DFT results

r²SCAN run on a-In–Ga–Zn–O with cation ratio In:Ga:Zn = 2:1:2, O atom (bonded to 1 In, 1 Ga and 1 Zn; 3.44 Å from the defect) at an O vacancy holding one H (charge +1; as H on metal; the missing O was bonded to 2 In and 2 Zn; nearest metals In at 2.1 Å, In at 2.3 Å, Zn at 2.5 Å, Zn at 3.1 Å and In at 3.7 Å) (remark: not checked against measurements; a learned potential made the glass; without the cell's charged background, about 0.2 eV higher per unit of positive charge; with the core hole its sign may differ) finished: ΔEB(O 1s, initial state) with respect to the pristine-film O average = -0.04 eV, O 1s binding energy shift in the initial-state approximation, relative to the same atom without the defect = 0.16 eV
r2SCAN with HSE06 band edges run on 3C-GaP, Co_Ga center (remark: such peaks were too low in GaN; this method missed its lab check on levels) finished: PL band maximum ħω_max for radiative capture of a VBM hole in charge state -2 = 1.72 eV
RPBE ΔSCF on r2SCAN+rVV10 geometries run on Mo(110)-(2×1)-O (θ = 1/2, 3-fold hollow sites), surface O atom (bonded to 2 Mo, and to B of the adsorbate; 0.6 Å above the adsorbate-free surface's top heavy atom) beside reacted BCl3 (split into BCl2 (on Mo and O) and Cl (on Mo)), coverage 0.89 per nm² (remark: its lab check passed, but had no case like this; other products may be lower) finished: O 1s BE (vs. EF, one-point calibration to experiment) = 531.59 eV
rev-vdW-DF2 run on reaction RuCp2* → Ru(cyclo[CCHCHCHCH])(Cp)* + H* on Al-terminated RuAl(100) precovered with 5.0 C2H5 per nm², 1.61 nm² cell finished: C–H distance in the transition state, breaking bond = 1.52 Å, imaginary frequency of the transition state (magnitude, rigid slab) = 1418 cm^-1, q_Bader(ads) at the TS = -0.55 e, zero-point energy correction to the forward activation energy = -0.17 eV
RPBE//r2SCAN+rVV10 run on AlN(10-10), with one NH2 on each top Al and one H on each top N, reaction N-H* + N-AlMe2* → (N)2AlMe* + CH4 (later ligand exchange; following N-H* + AlMe3 → N-AlMe2* + CH4; the grafted Al is bonded to one N and one NH2 of the surface), 0.93 nm² cell (remark: not checked against measurements) finished: reaction energy including product desorption = -0.06 eV, ΔE_rxn (separated products, best site found) = -0.44 eV, reaction energy to the adsorbed products, before desorption = 0.09 eV, desorption energy of the volatile product = -0.15 eV
rev-vdW-DF2//r2SCAN+rVV10 run on H-terminated Si(001)-(2×1) apart from the reaction site, with one C atom in the nearest equivalent top-layer site not bonded to the reaction site, reaction SiHCl3(g) → SiHCl2* + Cl* (dissociative adsorption) at the two atoms of one dimer (bare Si and bare Si), 2.36 nm² cell (remark: not checked against measurements) finished: adsorption energy before reaction (negative if bound) = -0.44 eV, E(product) − E(separated reactants) = -2.31 eV
r2SCAN+rVV10 run on substitutional vanadium at the Hf site in free-standing monolayer 1T-HfS2 (remark: the carrier is lower when delocalised; one charge is never the lowest in HSE06 (negative U); such values missed their lab check) finished: (+1/+2) charge transition level above the VBM = -0.86 eV, (+1/+2) charge transition level below the CBM = 2.48 eV, Fermi-level position of the +2/+1 charge-state transition, with the vacuum level as zero = -7.56 eV
r2SCAN+rVV10 run on monoclinic (P21/c) HfO2 with Sr on 3.12% of the cation sites and compensating vacancies on 1.56% of the O sites, clamped to the polar phase's (111) plane at +2% biaxial strain, in its own lowest orientation, one quasi-random Hf31SrO63 cell finished: Bader charge of Sr (average) = 1.59 e, Bader charge of Hf (average) = 2.71 e, Bader charge of O (average) = -1.36 e